DFT results

| compound | symmetry | functional | result |
|---|---|---|---|
| C30H28O4S4 | P-1 | r2SCAN+rVV10 | minimum hydrogen–oxygen bond distance d_min 0.98 Å; minimum carbon–hydrogen bond distance d_min 1.08 Å; minimum carbon–oxygen bond distance d_min 1.34 Å; C–C nearest-neighbor distance 1.38 Å; minimum carbon–sulfur bond distance d_min 1.76 Å |
| TmBaLiTe3 | Cmcm | r2SCAN+rVV10 | minimum lithium–tellurium bond distance d_min 2.70 Å; minimum thulium–tellurium bond distance d_min 3.02 Å; minimum barium–tellurium bond distance d_min 3.46 Å |
| Ti5TaOs4 | P4/mmm | r²SCAN | minimum titanium–osmium bond distance d_min 2.65 Å; minimum titanium–tantalum bond distance d_min 2.85 Å |
| PmPr2Tl3S6 | C2/m | r2SCAN+rVV10 | minimum promethium–sulfur bond distance d_min 2.83 Å; minimum praseodymium–sulfur bond distance d_min 2.87 Å; minimum thallium–sulfur bond distance d_min 3.22 Å |
| CsRbBeF4 | P21/m | r²SCAN | minimum beryllium–fluorine bond distance d_min 1.54 Å; minimum rubidium–fluorine bond distance d_min 2.79 Å; minimum cesium–fluorine bond distance d_min 3.09 Å |
| Ta4Ni9Cu3 | Pmm2 | r²SCAN | minimum nickel–copper bond distance d_min 2.47 Å; Ni–Ni nearest-neighbor distance 2.51 Å; minimum tantalum–nickel bond distance d_min 2.52 Å |
| InNbRu2 | P4/mmm | r²SCAN | minimum ruthenium–niobium bond distance d_min 2.70 Å; minimum ruthenium–indium bond distance d_min 2.82 Å |
| C11H9F2N3O | P-1 | r2SCAN+rVV10 | minimum carbon–hydrogen bond distance d_min 1.08 Å; minimum carbon–oxygen bond distance d_min 1.22 Å; minimum carbon–nitrogen bond distance d_min 1.32 Å; minimum carbon–fluorine bond distance d_min 1.35 Å; C–C nearest-neighbor distance 1.38 Å |
| GdNaF4 | I41/amd | r²SCAN | minimum gadolinium–fluorine bond distance d_min 2.32 Å; minimum sodium–fluorine bond distance d_min 2.41 Å |
| Ag6LaSi2 | P4/mmm | r²SCAN | Si–Si nearest-neighbor distance 2.35 Å; minimum silver–silicon bond distance d_min 2.59 Å; Ag–Ag nearest-neighbor distance 2.89 Å; minimum lanthanum–silicon bond distance d_min 3.26 Å |
| Cs2LiGdI6 | Fm-3m | r2SCAN+rVV10 | minimum lithium–iodine bond distance d_min 2.93 Å; minimum gadolinium–iodine bond distance d_min 3.02 Å; minimum cesium–iodine bond distance d_min 4.21 Å |
| Ba2Ni2ClF7 | P21/m | r2SCAN+U | minimum nickel–fluorine bond distance d_min 1.97 Å; minimum nickel–chlorine bond distance d_min 2.49 Å; minimum barium–fluorine bond distance d_min 2.63 Å |
| TlIn2PuI6 | R3 | r2SCAN+rVV10 | minimum plutonium–iodine bond distance d_min 3.09 Å; minimum thallium–iodine bond distance d_min 3.40 Å; minimum indium–iodine bond distance d_min 3.42 Å |
| LiAuCl4 | C2/c | r²SCAN | minimum gold–chlorine bond distance d_min 2.31 Å; minimum lithium–chlorine bond distance d_min 2.47 Å |
| Zn3Zr4Mg | P4/mmm | r²SCAN | minimum zirconium–zinc bond distance d_min 2.89 Å; minimum magnesium–zirconium bond distance d_min 2.94 Å |
| Cu2Zr2Mg | P42/mnm | r²SCAN | Cu–Cu nearest-neighbor distance 2.57 Å; minimum zirconium–copper bond distance d_min 2.69 Å; minimum magnesium–copper bond distance d_min 2.92 Å |
| FeRbTeO6 | P312 | r2SCAN+U | minimum iron–oxygen bond distance d_min 1.87 Å; minimum tellurium–oxygen bond distance d_min 1.93 Å; minimum rubidium–oxygen bond distance d_min 2.88 Å |
| Pu2TlKBr8 | P2/m | r2SCAN+U | minimum plutonium–bromine bond distance d_min 2.82 Å; minimum potassium–bromine bond distance d_min 3.22 Å; minimum thallium–bromine bond distance d_min 3.25 Å |
| Rh2YLa | P4/mmm | r²SCAN | minimum yttrium–rhodium bond distance d_min 2.96 Å; minimum lanthanum–rhodium bond distance d_min 3.10 Å |
| C6H16B10 | P-1 | r2SCAN+rVV10 | minimum carbon–hydrogen bond distance d_min 1.08 Å; minimum hydrogen–boron bond distance d_min 1.18 Å; C–C nearest-neighbor distance 1.34 Å |
| VAg3CsS4 | P-43m | r2SCAN+rVV10 | minimum vanadium–sulfur bond distance d_min 2.23 Å; minimum silver–sulfur bond distance d_min 2.59 Å; minimum cesium–sulfur bond distance d_min 3.19 Å |
| C11H18O4 | P21 | r2SCAN+rVV10 | minimum hydrogen–oxygen bond distance d_min 0.98 Å; minimum carbon–hydrogen bond distance d_min 1.08 Å; minimum carbon–oxygen bond distance d_min 1.22 Å |
| Zn8CuPd2 | P-1 | r²SCAN | Zn–Zn nearest-neighbor distance 2.59 Å; minimum copper–zinc bond distance d_min 2.62 Å; minimum palladium–zinc bond distance d_min 2.64 Å |
| CsLiAg2Cl4 | I-42m | r2SCAN+rVV10 | minimum lithium–chlorine bond distance d_min 2.34 Å; minimum silver–chlorine bond distance d_min 2.63 Å; minimum cesium–chlorine bond distance d_min 3.32 Å |
| VCu2Rb3Cl9 | P-3m1 | r2SCAN+U+rVV10 | minimum copper–chlorine bond distance d_min 2.36 Å; minimum vanadium–chlorine bond distance d_min 2.40 Å; minimum rubidium–chlorine bond distance d_min 3.43 Å |
| double perovskite IrNiSr2O6 | P21/c | r2SCAN+U | minimum iridium–oxygen bond distance d_min 1.93 Å; minimum nickel–oxygen bond distance d_min 2.04 Å; minimum strontium–oxygen bond distance d_min 2.53 Å |
| C12H18N4O | P-1 | r2SCAN+rVV10 | minimum hydrogen–oxygen bond distance d_min 0.99 Å; minimum carbon–hydrogen bond distance d_min 1.08 Å; minimum carbon–nitrogen bond distance d_min 1.33 Å; N–N nearest-neighbor distance 1.36 Å |
| PdFeSrP | P4/nmm | r²SCAN | minimum iron–phosphorus bond distance d_min 2.30 Å; Pd–Pd nearest-neighbor distance 2.71 Å; minimum strontium–palladium bond distance d_min 3.11 Å |
| Nb5Ba2NaO15 | P4bm | r²SCAN | minimum niobium–oxygen bond distance d_min 1.83 Å; minimum sodium–oxygen bond distance d_min 2.55 Å; minimum barium–oxygen bond distance d_min 2.71 Å |
| PdMg3 | Cmcm | r²SCAN | minimum magnesium–palladium bond distance d_min 2.69 Å |
| TcCs2I4Br2 | C2/m | r2SCAN+rVV10 | minimum technetium–bromine bond distance d_min 2.51 Å; minimum technetium–iodine bond distance d_min 2.75 Å; minimum cesium–bromine bond distance d_min 3.65 Å |
| Al3NbZr4 | I4/mcm | r²SCAN | Al–Al nearest-neighbor distance 2.66 Å; Nb–Nb nearest-neighbor distance 2.66 Å; minimum niobium–aluminum bond distance d_min 2.79 Å; minimum zirconium–aluminum bond distance d_min 2.91 Å |